| formula | system | method | remark | result |
|---|---|---|---|---|
| a-InGaZnO (In:Ga:Zn = 4:2:3) | Zn atom (bonded to 4 O at 1.92 to 2.15 Å), non-defective cell, melt-quench realization 4 | r2SCAN with semicore states | such values missed their lab check; a learned potential made the glass | QCC C_Q for Zn-67 -27.9 MHz |
| InGaZnO4 in a low-density amorphous state at 4.75 g/cm³ | Zn atom (bonded to 4 O; 3.20 Å from the defect) at an O vacancy holding one H (charge -1; as H on metal; the missing O was bonded to 1 In and 3 Zn; nearest metals Zn at 1.7 Å, In at 2.0 Å, Zn at 2.3 Å, Zn at 3.1 Å and Zn at 3.2 Å) | HSE06 on r2SCAN geometries | such values missed their lab check; a learned potential made the glass; it may ionize in a larger cell; metals trap two of the electrons, and in HSE06 such forms are almost never as stable as charge +1 | QCC C_Q for Zn-67 14.0 MHz |
| a-InGaZnO (In:Ga:Zn = 1:1:4) | Zn atom (bonded to 4 O at 1.96 to 2.05 Å) (the higher in coupling of 2 such), non-defective cell, melt-quench realization 4 | r2SCAN meta-GGA | such values missed their lab check; a learned potential made the glass | QCC C_Q for Zn-67 24.8 MHz; asymmetry η_Q of the quadrupole coupling tensor 0.45 |
| a-InGaZnO (In:Ga:Zn = 1:1:2) | Zn atom (bonded to 4 O; 3.99 Å from the defect) at interstitial H (charge -1; as a hydroxyl; nearest metals Zn at 2.4 Å, Zn at 2.5 Å, In at 2.7 Å, Zn at 2.8 Å and Zn at 3.3 Å) | r2SCAN meta-GGA | such values missed their lab check; a learned potential made the glass; metals trap two of the electrons, and in HSE06 such forms are almost never as stable as charge +1; includes a lasting rearrangement of the glass | QCC C_Q for Zn-67 18.3 MHz; asymmetry η_Q of the quadrupole coupling tensor 0.30 |
| amorphous In-Ga-Zn oxide (In:Ga:Zn = 1:3:2) | Zn atom (bonded to 3 O; to 4 O without the defect; 1.80 Å from the defect) at an O vacancy (charge 0; the missing O was bonded to 2 Ga and 1 Zn; nearest metals Ga at 1.6 Å, Ga at 1.7 Å, Zn at 1.8 Å, Ga at 3.7 Å and Zn at 3.9 Å) | r2SCAN meta-GGA | such values missed their lab check; a learned potential made the glass | QCC C_Q for Zn-67 9.1 MHz; asymmetry η_Q of the quadrupole coupling tensor 0.34 |
| a-In-Zn-O (cation ratio In:Zn = 1:1) | Zn atom (bonded to 4 O at 1.93 to 2.01 Å), non-defective cell, melt-quench realization 3 | r2SCAN with semicore states | such values missed their lab check; a learned potential made the glass | QCC C_Q for Zn-67 -17.8 MHz |
| a-In-Zn-O (cation ratio In:Zn = 1:3) | Zn atom (bonded to 4 O at 1.94 to 2.03 Å) (the lower in coupling of 2 such), non-defective cell, melt-quench realization 1 | LAK on r2SCAN geometries | such values missed their lab check; a learned potential made the glass | QCC C_Q for Zn-67 -15.7 MHz |
| amorphous In-Ga-Zn oxide (In:Ga:Zn = 2:1:1) | Zn atom (bonded to 4 O at 1.94 to 2.11 Å), defect-free, quenched sample 1 | r2SCAN meta-GGA | such values missed their lab check; a learned potential made the glass | QCC C_Q for Zn-67 31.2 MHz; asymmetry η_Q of the quadrupole coupling tensor 0.40 |